Q: What does AM05 give for Ag16SiGe (C2/m) (remark: doubtful)?
A: The mean density of states in a window of roughly ±0.4 eV centred on EF is 0.261 states/eV per atom.

Q: What does HSE06 hybrid DFT give for Hf3P(100) surface (I-4) (d_slab = 10.6 Å)?
A: The mean density of states in a window of roughly ±0.2 eV centred on EF is 0.472 states/eV per atom.

Task: estimate the HSE06 hybrid DFT result for MnPtCuAl (F-43m) (remark: doubtful: it includes the strain energy of another functional's geometry).
Answer: formation energy per atom -0.64 eV per atom

Task: estimate the MACE-MPA-0 (machine-learned potential) result for a Fe-on-In substitution (next to 4 As) in In6As5Sb (C2) (1/24 substitution).
Answer: substitution energy E_sub 1.55 eV